Computed values

Task: estimate the r2SCAN+rVV10 result for a shorted capacitor of polar (Pca21) Hf0.5Zr0.5O2 (001) between N-ended TiN(111) electrodes (8 cation planes thick, ordered alloy, rock-salt TiN strained to fit the film, abrupt single-domain model, polarization counted from cubic fluorite) (remark: not checked against measurements).
Answer: second in-plane principal strain ε_2 of the electrode lattice-matched to the film (tension positive) 1.2 % and maximum principal strain of the electrode matched to the film (tensile positive) 1.4 %